Ti-doped monoclinic ZrO2 (P21/c) with 6.25% of cation sites substituted, clamped to the polar phase's (111) plane at -2% biaxial strain, in its own lowest orientation, one quasi-random Zr30Ti2O64 cell; HSE06 on r2SCAN+rVV10 geometries (remark: not checked against measurements; the monoclinic phase is strongly distorted); HOMO offset relative to the polar Pca2_1 film, with levels aligned at the anions -0.15 eV; CBO with respect to the polar Pca21 film, aligned at the anions 0.15 eV
P21/c Hf0.5Zr0.5O2 with 3.12% of the cations replaced by Mg, charge-balanced by O vacancies at 1.56% site concentration, clamped to the polar phase's (001) plane at -1% biaxial strain, in its own lowest orientation, one quasi-random Zr16Hf15MgO63 cell; HSE06 on r2SCAN+rVV10 geometries (remark: not checked against measurements); HOMO offset relative to the polar Pca2_1 film, with levels aligned at the anions -0.08 eV; CBO with respect to the polar Pca21 film, aligned at the anions 0.10 eV
t-phase HfO2 (space group P42/nmc), clamped to the polar phase's (101) plane at 0% biaxial strain, in its own lowest orientation; HSE06 on r2SCAN+rVV10 geometries (remark: not checked against measurements); HOMO offset relative to the polar Pca2_1 film, with levels aligned at the anions -0.16 eV; CBO with respect to the polar Pca21 film, aligned at the anions 0.06 eV
t-phase Hf0.5Zr0.5O2 (space group P42/nmc) with 6.25 cation% Ti, clamped to the polar phase's (001) plane at -3% biaxial strain, in its own lowest orientation, one quasi-random Hf15Zr15Ti2O64 cell; HSE06 on r2SCAN+rVV10 geometries (remark: not checked against measurements); HOMO offset relative to the polar Pca2_1 film, with levels aligned at the anions -0.14 eV; CBO with respect to the polar Pca21 film, aligned at the anions 0.32 eV
P21/c ZrO2 with 3.12% of the cations replaced by Ba, charge-balanced by O vacancies at 1.56% site concentration, clamped to the polar phase's (001) plane at -2% biaxial strain, in its own lowest orientation, one quasi-random Zr31BaO63 cell; HSE06 on r2SCAN+rVV10 geometries (remark: not checked against measurements); HOMO offset relative to the polar Pca2_1 film, with levels aligned at the anions -0.09 eV; CBO with respect to the polar Pca21 film, aligned at the anions -0.13 eV
HfO2 in the antipolar Pbca structure with a cation-site Ce doping level of 6.25%, clamped to the polar phase's (001) plane at 0% biaxial strain, in its own lowest orientation, one quasi-random Hf30Ce2O64 cell; HSE06 on r2SCAN+rVV10 geometries (remark: not checked against measurements); HOMO offset relative to the polar Pca2_1 film, with levels aligned at the anions -0.12 eV; CBO with respect to the polar Pca21 film, aligned at the anions 0.04 eV
polar orthorhombic (Pca21) Hf0.5Zr0.5O2, clamped to the polar phase's (111) plane at 0% biaxial strain, in its own lowest orientation, one quasi-random Hf16Zr16O64 cell; HSE06 on r2SCAN+rVV10 geometries (remark: not checked against measurements); HOMO offset relative to the polar Pca2_1 film, with levels aligned at the anions 0.00 eV; CBO with respect to the polar Pca21 film, aligned at the anions 0.00 eV
P42/nmc tetragonal ZrO2, Y on 6.25% of cation sites, compensating O vacancies on 1.56% of O sites, clamped to the polar phase's (001) plane at +2% biaxial strain, in its own lowest orientation, one quasi-random Zr30Y2O63 cell; HSE06 on r2SCAN+rVV10 geometries (remark: not checked against measurements; the tetragonal cell is distorted, and is tetragonal only on average); HOMO offset relative to the polar Pca2_1 film, with levels aligned at the anions -0.07 eV; CBO with respect to the polar Pca21 film, aligned at the anions 0.70 eV